Computed values

formula, symmetry, method, remark, relative energy vs. the C2221 polymorph [meV atom⁻¹]
α-cristobalite silica, P4_12_12, WC, doubtful: it includes the strain energy of another functional's geometry, -1.44
hexagonal tin dioxide (SnO2), P6_222, r²SCAN, -, 24.18